First-principles data

Sn$_{3}$TiS$_{4}$Te$_{4}$ (space group No. 160), neutral sulfur-site vacancy (next to 2 Sn and 1 Ti), 24-atom supercell, referenced to the pure elements
functional: PBEsol
defect formation enthalpy ΔH$_{f}$: 1.26 eV

Pd$_{6}$GeSi$_{2}$ (space group No. 189), (10$\bar{1}$0) surface plane, 5.7 Å slab
functional: r2SCAN
surface energy σ: 1.55 J/m²